LDA gives CdHg5Te6 (C2, No. 5) (+1% biaxial strain parallel to (001)) a hole mass (harmonic mean over directions) of 0.646 m_e, an energy relative to the unstrained cell of 1.346 meV/atom and a mean in-plane stress, positive in tension of 0.728 GPa.
r2SCAN gives PbB2SnO6 (R-3) a hole mass (harmonic mean over directions) of 1.881 m_e.
r2SCAN gives RbBiF4 (R-3m) a hole mass (harmonic mean over directions) of 2.788 m_e.
TPSS predicts that cubic SrSnO3 (Pm-3m) (+1% uniaxial strain along [111]) has a hole mass (harmonic mean over directions) of 1.000 m_e, an energy relative to the unstrained cell of 0.853 meV/atom and a uniaxial stress, positive in tension of 2.110 GPa.
GLLB-SC gives rock-salt KBr (Fm-3m) a hole mass (harmonic mean over directions) of 1.731 m_e.
r2SCAN gives ZnSnP2 (I-42d, No. 122) (at the lattice parameters of ZnGeP2) a hole mass (harmonic mean over directions) of 0.211 m_e.
mBJ predicts that Pb3HfSn2O9 (Cmmm) has a hole mass (harmonic mean over directions) of 0.714 m_e.
r2SCAN gives PbZn3S4 (P3m1, No. 156) a hole mass (harmonic mean over directions) of 0.575 m_e.
LDA predicts that Pb2ScTaO6 (Amm2) has a hole mass (harmonic mean over directions) of 0.614 m_e.
PBE predicts that SnGeSiO6 (P2, No. 3) (remark: doubtful) has a hole mass (harmonic mean over directions) of 2.530 m_e.
r2SCAN+rVV10 predicts that PbSiP2 (R3m, No. 160) (remark: doubtful) has a hole mass (harmonic mean over directions) of 0.464 m_e.
PBEsol+D3 gives RbLiSO4 (P63) (remark: doubtful) a hole mass (harmonic mean over directions) of 3.550 m_e.
GLLB-SC predicts that HfZrSe4 (P21/m) (-1% uniaxial strain along [100]) (remark: doubtful) has a hole mass (harmonic mean over directions) of 0.530 m_e.
PBEsol gives LaYNb2O8 (C2, No. 5) (+1.5% biaxial strain parallel to (010)) (remark: doubtful) a hole mass (harmonic mean over directions) of 1.802 m_e.
LDA gives ScGaAl2N4 (P-42m, No. 111) ([001]–[100] shear strain: +2.25%) (remark: doubtful) a hole mass (harmonic mean over directions) of 2.251 m_e.
PBEsol predicts that Ge8Se3Te5 (Cm, No. 8) (+3% (001) biaxial strain, out-of-plane dimension fixed) (remark: doubtful: the gap is so narrow that the bands may be inverted) has a hole mass (harmonic mean over directions) of 0.164 m_e.
r2SCAN predicts that GaAl3N4 (P-4m2, No. 115) (-3.6% (110) biaxial strain, out-of-plane dimension fixed) (remark: doubtful) has a hole mass (harmonic mean over directions) of 0.718 m_e.
rVV10 gives HfZrO4 (Pc) (at 16 GPa) (remark: doubtful) a hole mass (harmonic mean over directions) of 1.361 m_e.
PBE gives WO3 (Pm-3m, No. 221) (remark: doubtful) a hole mass (harmonic mean over directions) of 1.742 m_e.
vdW-DF-cx predicts that CaAl2S4 (Fd-3m, No. 227) has a hole mass (harmonic mean over directions) of 1.838 m_e, a shear modulus (Hill average) of 12.78 GPa, a Young's modulus (Hill average) of 36.22 GPa, an elastic constant C11 of 76.38 GPa and an elastic constant C12 of 71.29 GPa.
PBE+D3 gives CaMgCl4 (C2/m) a hole mass (harmonic mean over directions) of 1.147 m_e.
vdW-DF-C09 predicts that Ga2PCl (P-6m2) has a hole mass (harmonic mean over directions) of 0.992 m_e.
PBE predicts that KGe2Br5 (I4/mcm) has a hole mass (harmonic mean over directions) of 2.146 m_e.
GFN1-xTB (tight binding) gives B2NP (Pmm2, No. 25) (remark: doubtful) a hole mass (harmonic mean over directions) of 0.499 m_e.